DFT results

## AgSbGa2S5, Ru substituting for Sb in a sheet, 1 in 4
HSE results
remark: doubtful
net spin magnetization integrated over the cell: 0.000 μ_B
largest atomic spin magnetic moment: 0.000 μ_B

## Ta₃WSTe₇ (space group #8)
r2SCAN+rVV10 results
lattice constant c: 27.73 Å
mass density: 8.828 g/cm3
⟨d_NN⟩: 2.731 Å
mean bond length at the S site for 3-fold coordination: 2.500 Å

## Sn₂SSe₃ (space group #166), free-standing 2D crystal, 1 layer thick
r2SCAN+D3(BJ) results
valence band maximum below the vacuum level: 6.4 eV

## ZrRuRhGa (space group #216), titanium replacing zirconium, 1 in every 8 substituted
r²SCAN results
substitution energy: -0.1 eV

## Ba4AsSe2 (space group Cmcm), (110) surface, 8.7 Å film
HSE12s results
remark: doubtful: the gap is so narrow that the bands may be crossed or inverted
computed minimum direct band gap: 0.229 eV

## Ti₈Ru₆CuAg (space group #42)
r²SCAN results
mean bond length at the Ag site for 8-fold coordination: 2.708 Å

## Na₅PuO₆ (space group #12), sulfur replacing oxygen (site 1 of 2), 1 in every 18 substituted
SevenNet-0 (machine-learned potential) results
substitution energy: 3.1 eV

## (100) La₃B₄ surface (space group #71), 7.9 Å thick film
GGA-PBEsol results
γ_surf: 1.7 J/m^2

## Ba₂MnO₃ (space group #15)
HISS results
remark: not the ground state
computed largest energy gap near the Fermi level: 3.429 eV
computed HOMO-LUMO energy gap ΔE_HL: 3.429 eV
largest atomic spin magnetic moment: 4.178 μ_B

## Zr2Fe3Si (space group P63/mmc), (10-10) surface, 12.8 Å film
HISS results
vacuum work function: 3.7 eV

## ZrMoN2 (space group P31m), neutral Mo vacancy (6-fold site), 36-atom cell
HSE results
computed HOMO-LUMO energy gap ΔE_HL: 0.000 eV

## L12 TiAl₃, lead replacing titanium, with 25% lead
r²SCAN results
cell parameter a: 4.050 Å
mean dopant-site bond length (CN = 12): 2.944 Å
lattice volume change on a per-atom basis: 7.342 %